r²SCAN on HSE06 geometries run on m-hafnia, (Mg_{Hf}–Cu_{i}) defect complex, charge +2, spin 1/2, about C1 symmetry, nucleus: O with 3 Hf at 2.03 to 2.19 Å, 2.72 Å from the atom with the most spin (remark: in a test radical the isotropic part was over 25% off the all-electron value) finished: isotropic ¹⁷O HFCC = -11.5 MHz, anisotropic part b of the ¹⁷O hyperfine interaction (A∥ = a_iso + 2b) = -10.9 MHz